compound; symmetry; system; method; remark; result; expt.
VWRe; P4mm; -; r²SCAN; -; volume 14.5 Å³/atom; -
silver aluminum ditelluride; I4̄2d, No. 122; -; r²SCAN; -; "volumetric mass density 5.27 g/cc; E_hull (compound itself excluded from the hull) -46 meV atom⁻¹; E_coh 3.19 eV atom⁻¹"; -
Li₂FeNiH₆; Fm3̄m, No. 225; -; r²SCAN; -; "frequency of the highest optical mode at q = 0 neglecting LO–TO splitting 1886 1/cm; minimum optical vibrational frequency 215 1/cm; frequency ω for in-phase motion of hydrogen and its periodic copies 1143 1/cm"; -
Si₃AsP₂Cl₃; P31m, No. 157; -; r²SCAN; -; volume 24.4 Å³/atom; -
Mg₂Al₂PbC₂; P3̄m1, No. 164; -; r2SCAN+rVV10; -; volume 14.9 Å³/atom; -
Na₄Ga₃Ge₃O₁₂Cl sodalite; -; -; r²SCAN; -; εs 5.5; -
InTeBr; P2₁/c, No. 14; -; optB86b-vdW; -; "volumetric mass density 5.15 g/cc; E_hull (compound itself excluded from the hull) -17 meV atom⁻¹"; -
BaHfS3; I4/mcm; -; r2SCAN+rVV10; without LO-TO splitting; maximum zone-center phonon frequency (no LO-TO splitting) 447 1/cm; -
potassium hafnium fluoride; Fm3̄m, No. 225; -; HSE06, of the electrons alone, at long wavelengths; -; "refractive index anisotropy (Δn) 0.000; RI 1.360"; K2HfF6 (monoclinic, C2/c): refractive index 1.449 (single crystal, least principal value)
Li₁₅Cu₈Al₆; R3̄m, No. 166; -; r²SCAN; -; ΔHf -0.13 eV atom⁻¹; -
lithium iron dioxide; Fd3̄m, No. 227; -; r2SCAN+U; -; volume 9.1 Å³/atom; -
delafossite copper aluminum dioxide; R3̄m, No. 166; temperature: 300, bands: hse06, carriers: holes, doping: 19; r2SCAN's bands fitted to HSE06's (with spin-orbit coupling); -; HSE06+SOC band gap of the bands used 3.47 eV; -